Calculated properties

formula	symmetry	system	method	remark	result
indium zinc oxide (amorphous, 2 In per 1 Zn)	-	In atom (neighbours O at 2.05, 2.15, 2.17 and 2.24 Å; H at 1.92 Å; nearest metal In at 3.11 Å; 1.92 Å from the defect) at an O vacancy holding one H (charge -1; as H on metal; the missing O was bonded to 3 In; nearest metals In at 2.0 Å, In at 2.0 Å, In at 2.2 Å, In at 3.3 Å and In at 3.8 Å)	DFT-r2SCAN	such values missed their lab check, which had only other elements; a learned potential made the glass; the structure isn't a minimum in HSE06; it may ionize in a larger cell; metals trap two of the electrons, and in HSE06 such forms are almost never as stable as charge +1; includes a lasting rearrangement of the glass	quadrupole coupling C_Q of ¹¹⁵In -184 MHz; field-gradient asymmetry η 0.80
an isolated pair of neutral Na and Cu atoms	-	lowest electronic state found	scalar-relativistic r2SCAN	-	highest occupied orbital energy (1 Å apart) -3.46 eV; highest occupied orbital energy (1.1 Å apart) -3.56 eV; highest occupied orbital energy (1.2 Å apart) -3.71 eV; highest occupied orbital energy (1.3 Å apart) -3.86 eV; highest occupied orbital energy (1.4 Å apart) -4.01 eV; highest occupied orbital energy (1.5 Å apart) -4.15 eV
MoSi2	I4/mmm	free-standing 1.65 nm diameter [100] nanowire, 51 atoms per repeat, as Mo17Si34	DFT-r2SCAN	magnetic here, unlike the bulk, perhaps spuriously; functionals differ widely on its moments; its moments gain little, and may vanish with more k-points; another spin state competes	largest atomic magnetic moment 0.67 μB; lowest atomic magnetic moment (negative if opposed to the largest) -0.02 μB; net sum of the atomic magnetic moments (per 51-atom cell) 1.40 μB
a-Si3N4 with 4.3 NH2/nm² and 4.3 NH/nm²	-	reaction N-H* + HfCl4 → N-HfCl3* + HCl at a full inhibitor layer of pivalic acid (bound by tBuCOOH + NH2* → C5H9O2* + NH3; 3.4 per nm²), 1.16 nm² supercell, gas pressure 10 Pa	transition-state theory on rev-vdW-DF2//r2SCAN+rVV10	not checked against measurements; from a constrained structure, not a true saddle; its edge-sharing tetrahedra may be unusually reactive; one patch of a glass that a learned potential made; the final products' energy is unknown; the slab has a lower form; with estimated vibrations	log10 of the net rate per site in s⁻¹, ignoring competing reactions (150 °C) -43.1; log10 of the net rate per site in s⁻¹, ignoring competing reactions (250 °C) -35.2; log10 of the net rate per site in s⁻¹, ignoring competing reactions (350 °C) -29.8
bare CoSi2(111), ending in a Si-Co-Si trilayer	-	Al atom (in CH3AlCl; bonded to C and Cl, and to Co and 2 Si of the surface) of reacted AlMe2Cl (split into CH3AlCl (on Co and Si) and CH3 (on Si)), coverage 0.91 per nm²	r2SCAN on r2SCAN+rVV10 geometries	other products may be lower	Bader charge of Al (ground state) 2.07 e; Bader charge of Al (with the core hole, counting its charge) 1.19 e; adsorbate's gain of Bader electrons with the core hole (which overstates the charge transfer) 1.62
a regular Hf-O bond near the interface of monoclinic HfO2(001) on amorphous SiO2	-	0.3 Å into the monoclinic HfO2 from interface 1, total charge 0, reaction: Hf-O + H2O → Hf-OH + H-O	r2SCAN + transition-state theory with a kT/h prefactor	one path at one site in one model; not checked against measurements	log10 of the zero-point-corrected forward rate per second (at 125 °C) -3.8; log10 of the zero-point-corrected forward rate per second (at 400 °C) 3.2; log10 of the zero-point-corrected reverse rate per second (at 125 °C) 3.5; log10 of the zero-point-corrected reverse rate per second (at 400 °C) 7.6
CH2CCH2 adsorbate on Ir(211)	-	-	rev-vdW-DF2	this method missed its lab check on binding energies	harmonic free energy of adsorption at 10 Pa (200 °C) -1.63 eV; harmonic free energy of adsorption at 10 Pa (300 °C) -1.35 eV; harmonic free energy of adsorption at 10 Pa (400 °C) -1.07 eV
substitutional N on the O site in amorphous In-Zn-O (In:Zn = 5:1)	-	on a threefold O site with In neighbors at 2.09, 2.14 and 2.19 Å in the pristine host, Fermi energy at the conduction band edge, with respect to ½N2 and ½O2	DFT-HSE06	a learned potential made the glass; not checked against measurements, and a related check on crystals missed; one site in one model	formation energy (charge +1) 4.42 eV; formation energy (charge -1) 4.77 eV
hydroxylated m-ZrO2(-111) surface (4.5 bridging OH/nm²)	-	reaction C4H12NOSi* + H2 → C4H13NOSi + H* at a full inhibitor layer of bis(dimethylamino)dimethylsilane (bound by SiMe2(NMe2)2 + H* → SiC4H12N* + C2H7N; 2.3 per nm²), 1.33 nm² of surface per supercell	r2SCAN+rVV10	this method missed its lab check on layers' densities and losses; other bonds change too	reaction energy (from the separated reactants to the separated products) 2.78 eV; desorption energy of the gaseous product 1.31 eV
a-InGaZnO4 (cooling rate 3 K/ps)	-	O atom (bonded to 1 In, 2 Ga and 1 Zn; 2.83 Å from the defect) at an O vacancy (charge +2; the missing O was bonded to 1 In, 1 Ga and 2 Zn; nearest metals Zn at 2.2 Å, In at 2.5 Å, Ga at 2.7 Å, Zn at 3.0 Å and In at 3.5 Å)	LAK on r2SCAN geometries	such values missed their lab check; a learned potential made the glass; includes a lasting rearrangement of the glass	quadrupole coupling C_Q of ¹⁷O 2.95 MHz
reaction SnH(NH2)3(g) → Sn(NH2)3(g) + H(g)	-	-	ωB97M-V//ωB97X-D3(BJ)	not checked against measurements	bond dissociation energy at 0 K 2.99 eV
bixbyite In2O3	-	vacancy–Sn complex (V_{In}–Sn_{In}), charge -1, spin 1/2, on the In site with 6 O at a mean 2.18 Å and the In site with 6 O at a mean 2.19 Å, about C1 symmetry, nucleus: In with 6 O at 2.12 to 2.23 Å, 4.7 Å from the atom with the most spin	r2SCAN on HSE06 geometries	this charge is never the stable one; the isotropic part lacks core polarization	isotropic ¹¹⁵In hyperfine coupling a -26.1 MHz; axial ¹¹⁵In hyperfine coupling b (A∥ = a + 2b) 1.01 MHz